Calculated properties

Ge1 Se2 Sn1 (#26), -4.5% uniaxial strain along [100] | LDA | E(ε) − E(0) 10.16 meV atom⁻¹ | applied uniaxial stress (σ > 0 for tension) -3.079 GPa
Ga1 In1 S2 (#187), -1% biaxial strain in the (0001) plane | PBE+D3(BJ) | hole eff. mass (directional harmonic avg.) 0.380 mₑ | E(ε) − E(0) 1.888 meV atom⁻¹ | average in-plane normal stress (+ tensile, − compressive) -1.133 GPa